Simulation summary

We ran LAK on r2SCAN geometries on an O atom (bonded to 1 In and 3 Zn; 3.95 Å from the defect) at an O vacancy (charge +2; the missing O was bonded to 1 In and 3 Zn; nearest metals Zn at 2.0 Å, Zn at 2.3 Å, In at 2.4 Å, Zn at 2.6 Å and Zn at 3.3 Å) in a-In–Ga–Zn–O with cation ratio In:Ga:Zn = 1:1:4 (remark: such values missed their lab check; a learned potential made the glass) and found that its ¹⁷O quadrupole coupling constant (C_Q) is -2.23 MHz. When an In atom (bonded to 5 O; 3.12 Å from the defect) at interstitial H (charge -1; as a hydroxyl; nearest metals Ga at 2.5 Å, In at 2.6 Å, Zn at 2.8 Å, In at 3.0 Å and In at 3.1 Å) in amorphous InGaZnO4 of low density (5.24 g/cm³) is calculated with r²SCAN (remark: not checked against measurements; a learned potential made the glass; metals trap two of the electrons, and in HSE06 such forms are almost never as stable as charge +1; without the cell's charged background, about 0.2 eV higher per unit of positive charge; with the core hole its sign may differ), the initial-state In 1s binding energy relative to the average for indium in the defect-free film is -0.36 eV and the defect-induced initial-state shift in the In 1s binding energy of the same atom is 0.21 eV. When the reaction O-H* + HfCp2Cl2 → O-Hf(C5H5)Cl2* + CpH (HfCp2Cl2 = dichlorobis(cyclopentadienyl)hafnium) on non-crystalline HfO2 with 6.7 surface OH groups per square nanometer (1.19 nm² cell, gas at 10 Pa) is calculated with transition-state theory on r2SCAN+rVV10 (remark: this method missed its lab check on sticking probabilities; one patch of a glass that a learned potential made; with estimated vibrations), the log10 of the prefactor of the reaction from the adsorbed state in s⁻¹ at 250 °C is 11.6 and the log k (base 10, k in s⁻¹) for the surface reaction from the adsorbed state at 250 °C is 5.4. We ran r2SCAN+rVV10//rev-vdW-DF2 on Si3H8* on TaSi2(10-12) (Si-terminated) with 9.2 Cl per nm² pre-adsorbed (1.53 nm² cell) (remark: may include a further rebuilding of the surface; the layer is metastable; a rough estimate, and no saddle; the path's top lies elsewhere) and found that its energy barrier for the molecule to penetrate the adlayer, relative to the gas phase is 1.55 eV. When the reaction SiCl3CH3* → CH3* + SiCl3* on Ru/Si-terminated CsCl-type RuSi(110) is calculated with harmonic transition-state theory on r2SCAN+rVV10//rev-vdW-DF2 (remark: the same calculation in rev-vdW-DF2 missed its lab check on barriers; DFT didn't follow the whole path; an earlier saddle may be higher; further bonds break past the saddle), the log10 of the forward rate coefficient in s⁻¹ at 200 °C is 2.0, the log10 of the forward rate coefficient in s⁻¹ at 300 °C is 3.6, the log10 of the forward rate coefficient in s⁻¹ at 400 °C is 4.7, the log₁₀(k_−1/s⁻¹), reverse step, per site with θ = 1 for each reacting adsorbate, T = 300 °C is 0.8 and the log10 of the reaction probability per incident gas molecule at 300 °C is -7.6. We ran B2GP-PLYP-D3(BJ)//ωB97X-D3(BJ) on the gas-phase dissociative ionization e⁻ + HNMe2 → CH2NHMe + H⁺ + 2 e⁻ (parent molecule: dimethylamine) (remark: this method's mean absolute error is over its lab check's limit) and found that its thermodynamic threshold (T = 0 K) is 17.38 eV. We ran LAK on r2SCAN geometries on an In atom (bonded to 5 O; 2.24 Å from the defect) at interstitial H (charge -1; as a hydroxyl; nearest metals In at 2.2 Å, In at 2.4 Å, In at 2.5 Å, In at 3.0 Å and In at 3.4 Å) in non-crystalline In2O3 (remark: such values missed their lab check, which had only other elements; a learned potential made the glass; it may ionize in a larger cell; metals trap two of the electrons, and in HSE06 such forms are almost never as stable as charge +1) and found that its ¹¹⁵In nuclear quadrupole coupling constant (C_Q) is 308 MHz. We ran rev-vdW-DF2 on the splitting of surface-bound C2H2 into 2 surface-bound CH fragments on iridium(111) with a pre-existing carbon coverage of 3.9 atoms per nm² (1.03 nm² cell) (remark: this method missed its lab check on clean surfaces' barriers; the search may have missed a lower arrangement of the layer; the barrier may be far too high, as the top wasn't joined to the reactant; any barrier to entering the layer is left out; no saddle, as the path falls straight to the products) and found that its E_max(proposed path) − E(gas-phase reactant) is -1.68 eV. When SiClCH3 adsorbed on Si-terminated C54-TiSi2(111) is calculated with rev-vdW-DF2, the nearest surface Ti distance from adsorbate Si is 2.54 Å, the shortest bond between an Si atom of the adsorbate and an Si atom of the surface is 2.57 Å, the C-H bond length of the adsorbed species is 1.10 Å, the C-Si bond length of the adsorbed species is 1.89 Å and the Si-Cl bond length of the adsorbed species is 2.12 Å. We ran PBEsol on the band of the wag of CH2 bonded to two C (one mode per cell) at the reacting site after the step N-H* + Si(nPr)Cl3 → N-Si(nPr)Cl2* + HCl on β-Si3N4(0001) with NH2 and NH coverages of 6.0 and 6.0 nm⁻² (1.5 nm² cell) (remark: such values missed their lab check in r2SCAN+rVV10; the product may have lower forms) and found that its harmonic vibrational frequency is 1307 cm-1. We ran rev-vdW-DF2 on a lone Ir adatom on pristine Ge(100) (asymmetric dimers, p(2×2) periodicity) (including any reaction with the surface) (remark: the same calculation in r2SCAN+rVV10 missed its lab check; it reacts with the surface, and a lower structure may well be missing) and found that its E_bind vs. free atom (> 0 if bound) is 6.08 eV. When the surface dissociation step CH3CHCH2* + * → CH3CHCH* + H* on Al/Rh-terminated RhAl(110) is calculated with harmonic transition-state theory on r2SCAN+rVV10//rev-vdW-DF2 (remark: the same calculation in rev-vdW-DF2 missed its lab check on barriers), the log10 of the forward rate coefficient in s⁻¹ at 200 °C is 7.9, the log10 of the forward rate coefficient in s⁻¹ at 300 °C is 8.8, the log10 of the forward rate coefficient in s⁻¹ at 400 °C is 9.4, the log₁₀(k_−1/s⁻¹), reverse step, per site with θ = 1 for each reacting adsorbate, T = 300 °C is 8.6 and the log10 of the reaction probability per incident gas molecule at 300 °C is 0.0. We ran ωB97X-D3(BJ) on the transition state of the gas-phase reaction Mo(cyclo[CH2CHCHCHCHCHCH])(CO)2 + B(OH)(OSiH3)2 → MoH(cyclo[CH2CHCHCHCHCHCH])(OB(OSiH3)2)(CO)2 (singlet path; second reactant: a molecular model of boron's hydroxyl; surface modeled: silica) and found that its unsigned imaginary frequency ν_i is 1141 cm-1 and its Hirshfeld fragment charge (first reactant) is 0.26 e. When the reactant complex of the gas-phase protolysis WF6 + N2H4 → W(NH2NH)F5 + HF (singlet) is calculated with r2SCAN-D4//ωB97X-D3(BJ) (remark: not checked against measurements), the relative enthalpy ΔH at 298 K (isolated reactants taken as zero) is -68.9 kJ mol⁻¹. When (cyclopentadienyl)tris(dimethylamido)hafnium adsorbed on TiN(111) surface with a full O monolayer at bulk-continuation N sites, one in three O present as O-H (0.93 nm² cell) is calculated with r2SCAN+rVV10 (remark: not checked against measurements; crowded by its periodic images), the E_ads of the molecule (negative = bound) is -1.51 eV. When an Al atom (bonded to 6 O at 1.84 to 2.18 Å; 4.1 Å into the amorphous Al2O3 from the electrode's outer plane) in a stack of metal-insulator-metal stack (amorphous Al2O3, TiN(001) electrodes) is calculated with r2SCAN ΔSCF (remark: atoms' shifts narrowly missed their lab check; one small model of the interface; the stack has a lower, rebuilt form; the shift's zero is unsure by a few tenths of an eV; the frozen core made Al's shifts 12% off in test molecules), the Al 2p BE shift (reference: mean peak position in amorphous Al2O3, 3–5.5 Å from the metal) is 0.44 eV. We ran ωB97M(2) with measured sublimation enthalpies on the reaction WOCl4(g) → W(s) + 2 Cl2(g) + 1/2 O2(g) (remark: the same calculation in ωB97M-V missed its lab check) and found that its ΔH_r at 298 K is 7.45 eV. We ran r²SCAN on an O atom (bonded to 1 In, 1 Ga and 1 Zn at 1.83 to 2.22 Å) in amorphous In-Ga-Zn oxide (In:Ga:Zn = 3:2:1) (defect-free, quenched sample 1) (remark: such values missed their lab check; a learned potential made the glass) and found that its ¹⁷O quadrupole coupling constant (C_Q) is 5.62 MHz and its quadrupolar asymmetry is 0.63. We ran r2SCAN-D4/SMD//B3LYP-D4 with no outer waters and a literature proton hydration energy on the acid dissociation [NbOCl(OH)3(H2O)]⁻ ⇌ [NbOCl(OH)4]²⁻ + H⁺ in aqueous solution (remark: the same calculation in ωB97M-V/SMD missed its lab check; the method's mean absolute error on like measurements is 4.0 log units) and found that its pKa (25 °C) is 10.0. We ran ωB97M-V/SMD//B3LYP-D4 with no outer waters on the aqueous species Cr(C2H8N2)(H2O)4³⁺ (octahedral, quartet, ligand bound by 2 amine N; ligand, in any protonation state: ethylenediamine) and found that its Cr charge in Knizia's intrinsic atomic orbital scheme is 1.55 e, its intrinsic atomic orbital charge on the ethylenediamine ligand is 0.62 e, its mean IAO partial charge on the H₂O ligands is 0.21 e, its q_IAO(most positive H) is 0.454 e and its electron spin population at the chromium centre is 3.03. We ran PBE0-D3(BJ) on the gas-phase reaction As(OtBu)3 + H2O → As(OH)(OtBu)2 + tBuOH (remark: not checked against measurements) and found that its reaction enthalpy ΔH_r at T = 298 K is -3.3 kJ mol⁻¹ and its ΔrS(298 K, 1 bar) is 43 J/(mol K). We ran transition-state theory with Eckart tunneling on CCSD(T)//ωB97X-D3(BJ) on gas-phase ligand exchange between AlH(CH3)2 and SiH2I2 to form Al(CH3)2I and SiH3I (remark: not checked against measurements; overstated, as the saddle lies below the reactants; its basis overbinds saddles with such heavy atoms, so the barrier is probably too low) and found that its log10 of the high-pressure-limit rate constant (cm³ molecule⁻¹ s⁻¹) at 100 °C is -15.1, its log10 of the high-pressure-limit rate constant (cm³ molecule⁻¹ s⁻¹) at 200 °C is -15.1, its log10 of the high-pressure-limit rate constant (cm³ molecule⁻¹ s⁻¹) at 300 °C is -15.0 and its log10 of the high-pressure-limit rate constant (cm³ molecule⁻¹ s⁻¹) at 400 °C is -14.9. When a Si atom (in C8H11O2Si; bonded to 2 O and C, and to O of the surface) of reacted SiPh(OMe)3 (split into C8H11O2Si (on O) and CH3O (on Si)) on dried a-SiO2 with strained, exposed Si atoms and 1.4 free OH groups per nm² (coverage 0.69 per nm²) is calculated with r2SCAN ΔSCF on r2SCAN+rVV10 geometries (remark: not checked against measurements; one small patch, and a learned potential made the glass; the surface is metastable, as it has a lower form; other products may be lower), the core-level Si 2p3/2 binding-energy shift (relative to Si bonded to 3 O and C in gaseous SiPh(OMe)3) is -0.36 eV, the initial-state part of the Si 2p3/2 shift (relative to Si bonded to 3 O and C in gaseous SiPh(OMe)3) is 0.12 eV and the final-state (screening) part of the Si 2p3/2 shift (relative to Si bonded to 3 O and C in gaseous SiPh(OMe)3) is -0.48 eV. We ran ωB97X-D3(BJ) on a gas-phase ligand-exchange intermediate (reactants SiCl4 + AlH(CH3)2, products SiHCl3 + Al(CH3)2Cl) (singlet, with both the old and the new bonds) and found that its entropy minus the summed entropies of the isolated reactants, all at 1 bar and 298 K is -161.0 J/(mol K), its length of the additional Si-Al bond between the two reactants is 2.87 Å, its Mayer bond order (MBO) of the additional Si–Al bond linking the reactants is 0.16 and its Hirshfeld fragment charge (first reactant) is -0.05 e.